CH3-terminated amorphous SiO2 (4.1 Si-CH3 nm⁻²), F atom (bonded to Si of the surface) of reacted NF3 (split into CH3F2N (with CH3 from the slab, with no bond to the surface) and F (on Si)), adsorption density 0.69 nm⁻²; r2SCAN on r2SCAN+rVV10 geometries (remark: one small patch, and a learned potential made the glass; other products may be lower); ground-state Bader charge of F -0.85 e; final-state partial charge on F from Bader analysis, including the charge of the core hole -0.02 e; screening electrons gained by the adsorbate with the core hole (Bader count, which overstates charge transfer) 0.18